First-principles data

| crystal | symmetry | system | method | remark | result |
|---|---|---|---|---|---|
| CaP2Sr2 | Cmc21 | - | r²SCAN+rVV10 | without LO-TO splitting | highest zone-center phonon frequency 306 cm-1 |
| Ge2MgMnO6 | C2/c | - | r²SCAN+U | - | highest phonon frequency 893 cm-1; highest longitudinal phonon frequency at gamma 884 cm-1; mean phonon frequency 392 cm-1; Debye temperature of the mean phonon frequency 753 K; widest phonon gap 76 cm-1; zero point energy 73.0 meV/atom |
| F6MgRb4 | R-3c | calculated at 300 K | r2SCAN meta-GGA | - | lattice thermal conductivity (a) 0.87 W/(m K); lattice thermal conductivity (b) 0.87 W/(m K); lattice thermal conductivity (c) 1.1 W/(m K) |
| Na2ZrSe3 | C2/m | holes | r²SCAN + spin-orbit coupling | - | Seebeck coefficient at 600 K (doping 1e+18 per cm³) 596 μV/K; Seebeck coefficient at 600 K (doping 1e+19 per cm³) 400 μV/K; Seebeck coefficient at 600 K (doping 1e+20 per cm³) 219 μV/K; Seebeck coefficient at 600 K (doping 1e+21 per cm³) 98 μV/K |